First-principles data

Q: What does r²SCAN give for interstitial S at the perfect screw dislocation in Si [Fd-3m] (Burgers vector 1/2⟨110⟩, line along ⟨110⟩, core structure: glide set, reconstructed with a double period, one defect per 15.4 Å of line) (remark: this method missed its lab check)?
A: The dislocation binding energy of the defect with charge 0, positive if attractive is 2.94 eV.

Q: What does dielectric-dependent r2SCAN hybrid on r2SCAN geometries give for O_i at the Si-terminated core of the Lomer dislocation in C1 Si1 [F-43m, cubic] (Burgers vector 1/2⟨110⟩, line along ⟨110⟩, glide plane (001), core structure: 5/7 ring, one defect per 12.3 Å of line) (remark: the same calculation in r2SCAN missed its lab check in Si; the crystal between the cell's cores is strongly sheared)?
A: The dislocation binding energy of the defect with charge 0, positive if attractive is 4.64 eV.

Task: estimate the dielectric-dependent r2SCAN hybrid on r2SCAN geometries result for selenium impurity on a germanium site at a pure-edge Lomer dislocation in Ge [Fd-3m, cubic] (Burgers vector 1/2⟨110⟩, line along ⟨110⟩, glide plane (001), core structure: 5/7 ring, one defect per 16.1 Å of line) (remark: the same calculation in r2SCAN missed its lab check in Si; may be much too strong, as the cell's other dislocations add to the shear; an electronic state is unsure; the crystal between the cell's cores is strongly sheared).
Answer: dislocation binding energy of the defect with charge +2, positive if attractive 0.68 eV

Task: estimate the HSE06 on r2SCAN geometries result for lithium interstitial at the Ga-core 90-degree Shockley partial in As1 Ga1 [F-43m, cubic] (Burgers vector 1/6⟨112⟩, line along ⟨110⟩, glide plane (111), core structure: glide set, with the double-period reconstruction, one defect per 16.0 Å of line) (remark: the same calculation in r2SCAN missed its lab check in Si; includes the potential of a charged line, which depends on the cell).
Answer: dislocation binding energy of the defect with charge +1, positive if attractive 0.59 eV

Q: What does r²SCAN give for Cu on Ga's site at the P core of the 30° Shockley partial in GaP [F-43m] (Burgers vector 1/6⟨112⟩, line along ⟨110⟩, glide plane (111), core structure: glide set, with its core atoms paired along the line, one defect per 15.4 Å of line) (remark: this method missed its lab check in Si; includes the potential of a charged line, which depends on the cell)?
A: The defect–dislocation interaction energy, attraction counted as positive, Fermi energy 0.29 eV above the valence band edge is 0.88 eV and the defect–dislocation interaction energy, attraction counted as positive, Fermi energy 1 eV above the valence band edge is 0.70 eV.

Q: What does r²SCAN give for interstitial Cu atom at the In-type core of a perfect 60-degree dislocation in In1 P1 [F-43m, cubic] (Burgers vector 1/2⟨110⟩, line along ⟨110⟩, glide plane (111), core structure: glide set, with a 5/7 ring and a single period, one defect per 16.7 Å of line) (remark: this method missed its lab check in Si; includes the potential of a charged line, which depends on the cell)?
A: The defect–dislocation interaction energy, attraction counted as positive, Fermi energy 0.22 eV above the valence band edge is 0.11 eV and the defect–dislocation interaction energy, attraction counted as positive, Fermi energy 0.89 eV above the valence band edge is 0.57 eV.